Q: What does PBEsol on r2SCAN geometries give for one impact of a neutral 25 eV Ne atom on dimerized Si(100) (2×1) with a single F chemisorbed on every dimer atom (straight down the normal, aimed 1.31 Å off the Si atom sitting 2.5 Å below the top and 0.63 Å off the Si atom sitting 3.9 Å below the top, slab at 0 K) (remark: not checked against measurements; not converged with the k-mesh; one trajectory, not a mean)?
A: The irreversible energy change: relaxed slab with the Ne and all ejecta at rest, over the untouched slab and the free projectile is 6.31 eV.

Task: estimate the LAK on r2SCAN geometries result for a Ga atom (bonded to 3 O; to 4 O without the defect; 1.26 Å from the defect) at an O vacancy with one H 4.0 Å away (charge -1; as H on metal; the missing O was bonded to 2 Ga and 2 Zn; the metals nearest to the vacant site are Ga at 1.3 Å, Zn at 1.8 Å, Zn at 2.0 Å, Zn at 3.1 Å and Ga at 3.6 Å) in amorphous mixed oxide of indium, gallium and zinc in the atomic proportions 1:3:6 (remark: such values missed their lab check; a learned potential made the glass; metals trap two of the electrons, and in HSE06 such forms are almost never as stable as charge +1; includes a lasting rearrangement of the glass).
Answer: ⁷¹Ga quadrupole coupling C_Q (eQV_zz/h) -32.1 MHz

Task: estimate the HSE06 result for vanadium substituting for boron in zinc-blende boron nitride (charge -1, spin 3/2, about C3v symmetry, nucleus: B with 4 N at 1.50 to 1.58 Å, 2.64 Å from the atom with the most spin, mean of 3 alike).
Answer: nuclear quadrupole coupling constant of ¹¹B -0.59 MHz, EFG asymmetry parameter η 0.23, Voronoi atomic spin population ρ 0.034 electrons, atomic s spin population ρs (PAW sphere) 0.002 electrons and p-orbital spin population in the atom's PAW sphere 0.005 electrons

Q: What does r2SCAN ΔSCF on r2SCAN+rVV10 geometries give for a Xe atom (no bond to the surface) of reacted XeF2 (split into Xe (with no bond to the surface) and 2 × F (on Ti)) on bare, unpassivated (101) surface of the anatase polymorph of TiO2 (surface concentration Γ = 0.86 nm⁻²) (remark: its lab check passed, but had no case like this; other products may be lower)?
A: The EB(Xe 3d5/2) (adsorbate-free surface E_vac = 0, calibrated to one experimental line) is 674.81 eV.